Computed values

Calculations on a surface Ru atom (bonded to H and 9 Ru; level with the adsorbate-free surface's top heavy atom; one of 2 alike) beside reacted SiH2(NEt2)2 (split into C8H20N2Si (on Ru) and 2 × H (on Ru)) on clean (0001) surface of ruthenium (adsorption density 0.63 nm⁻²) with PBEsol ΔSCF on r²SCAN+rVV10 geometries (remark: its lab check passed, but had no case like this; other products may be lower) yield a Ru 3d5/2 core-level binding energy (CLBE, Fermi-level reference, aligned to one measured peak) of 279.65 eV and a ΔBE(Ru 3d5/2) vs. the substrate peak of -0.34 eV.